1. NaNbSe2 (P63/mmc), +2.4% biaxial strain in the (0001) plane, other dimensions held: MACE-MPA-0 (machine-learned potential) lowest optical phonon at the zone centre (negative if imaginary) 29.05 cm⁻¹
2. SiGe5 (I-4m2), at p = 1.5 GPa: Tersoff (force field) lowest optical phonon at the zone centre (negative if imaginary) 129.2 cm⁻¹
3. SnMgS2 (P4/mmm): DFT (PBEsol) lowest optical phonon at the zone centre (negative if imaginary) 98.06 cm⁻¹
4. TaWGe2 (P4/mmm): r2SCAN meta-GGA lowest optical phonon at the zone centre (negative if imaginary) -87.45 cm⁻¹
5. MgSc2C2 (P-6m2), +1% biaxial strain in the (0001) plane, other dimensions held: AM05 lowest optical phonon at the zone centre (negative if imaginary) 106.4 cm⁻¹
6. Al2GaYN4 (P-42m): SevenNet-l3i5 (machine-learned potential) lowest optical phonon at the zone centre (negative if imaginary) 146.7 cm⁻¹
7. ordered Cd0.5Zn0.5Te (P3m1), ε_biax = +3% in the (0001) plane: DFT (PBEsol) lowest optical phonon at the zone centre (negative if imaginary) 33.71 cm⁻¹
8. Ga2S3 (R-3c): DFT-LDA lowest optical phonon at the zone centre (negative if imaginary) 77.37 cm⁻¹
9. HfWSe4 (P-6m2): optB88-vdW lowest optical phonon at the zone centre (negative if imaginary) 17.74 cm⁻¹
10. LaTi3B (Pm-3m): DFT-LDA lowest optical phonon at the zone centre (negative if imaginary) -105.7 cm⁻¹
11. ZrSiC2 (P3m1): PET-MAD-S 1.6 (machine-learned potential) lowest optical phonon at the zone centre (negative if imaginary) 78.49 cm⁻¹
12. La2O3 (P-3m1), ε_biax = +2.4% in the (10-10) plane: DFT (PBE) lowest optical phonon at the zone centre (negative if imaginary) 101.5 cm⁻¹
13. CsAsF6 (R-3), constrained to the RbAsF6 lattice: DFT (PBEsol) lowest optical phonon at the zone centre (negative if imaginary) 80.32 cm⁻¹, mean electronic relative permittivity 2.208, long-wavelength refractive index (mean over directions) 1.486, birefringence (extraordinary less ordinary index) 0.017
14. GaAl2As3 (P3m1), +0.8% uniaxial strain along [1-100]: DFT (PBEsol) lowest optical phonon at the zone centre (negative if imaginary) 60.17 cm⁻¹
15. wurtzite AlAs: TPSS lowest optical phonon at the zone centre (negative if imaginary) 70.26 cm⁻¹
16. SrGeO3 (R32), at p = 10 GPa: rigid-ion Morse (force field) lowest optical phonon at the zone centre (negative if imaginary) 59.47 cm⁻¹
17. Pd4YB (P6/mmm): PET-OMat-S (machine-learned potential) lowest optical phonon at the zone centre (negative if imaginary) 52.13 cm⁻¹
18. Gd2GaAlO6 (R3): MACE-MPA-0 (machine-learned potential) lowest optical phonon at the zone centre (negative if imaginary) 123.9 cm⁻¹
19. CuAu-ordered In0.5Ga0.5P: PBE+D3(BJ) lowest optical phonon at the zone centre (negative if imaginary) 76.82 cm⁻¹
20. ordered PbTe0.25Se0.25S0.5 (Fmm2): SevenNet-0 (machine-learned potential) lowest optical phonon at the zone centre (negative if imaginary) -37.39 cm⁻¹
21. ordered SbTe0.5Se0.5 (P3m1): PBE+D3(BJ) lowest optical phonon at the zone centre (negative if imaginary) 22.75 cm⁻¹
22. MoWCSi (Pmm2): PET-OMAD-S (machine-learned potential) lowest optical phonon at the zone centre (negative if imaginary) 104.7 cm⁻¹
23. Al3NiCoAg (P3m1): PET-OMat-S (machine-learned potential) lowest optical phonon at the zone centre (negative if imaginary) 107.8 cm⁻¹
24. MoNb2Ge2Si4 (Cm): PET-OMAD-S (machine-learned potential) lowest optical phonon at the zone centre (negative if imaginary) 137.4 cm⁻¹
25. L10 TiGa (P4/mmm): PET-MAD-S 1.6 (machine-learned potential) lowest optical phonon at the zone centre (negative if imaginary) 197.2 cm⁻¹
26. niggliite (SnPt), -2% strain applied along the [11-20] axis: MACE-MPA-0 (machine-learned potential) lowest optical phonon at the zone centre (negative if imaginary) 77.40 cm⁻¹
27. CoNi3Si8 (Pmmm), -2% biaxial strain in the (001) plane: PET-MAD-S 1.6 (machine-learned potential) lowest optical phonon at the zone centre (negative if imaginary) 148.1 cm⁻¹
28. Ni2PtCoFe4 (P4mm): EAM (force field) (remark: doubtful: it relaxed to a cell whose proportions differ from the given one's by over 8%) lowest optical phonon at the zone centre (negative if imaginary) 87.12 cm⁻¹
29. Ga2CaAs2 (R-3m), +2% strain applied along the [11-20] axis: r2SCAN meta-GGA lowest optical phonon at the zone centre (negative if imaginary) 74.79 cm⁻¹
30. La2SSe2 (P-6m2), ε_biax = +2.4% in the (10-10) plane: PET-MAD-S 1.6+D3(BJ) (machine-learned potential) lowest optical phonon at the zone centre (negative if imaginary) -79.18 cm⁻¹
31. CoAl3 (Pm-3m), -3% uniaxial strain along [111]: r2SCAN meta-GGA lowest optical phonon at the zone centre (negative if imaginary) 152.2 cm⁻¹
32. Zr3Si3N8 (Imm2): MACE-MPA-0 (machine-learned potential) lowest optical phonon at the zone centre (negative if imaginary) 77.71 cm⁻¹